compound	space group	theory	result	expt.
stannic oxide (SnO2)	No. 122	DFT-r2SCAN	bulk modulus K 13 GPa	SnO2 (rutile, P42/mnm): bulk modulus = 212.3 GPa
A15 Mo3Pt	No. 223	DFT-r2SCAN	ΔHf -0.10 eV per atom	-
MgBeO2	No. 122	DFT-r2SCAN	net spin moment 0.00 μB per atom	-
Ba3In2O6	I4/mmm	DFT-HSE06	Young's modulus E from the HSE06 hybrid functional 107 GPa; HSE06 shear modulus G 40 GPa; bulk modulus 99.8 GPa	-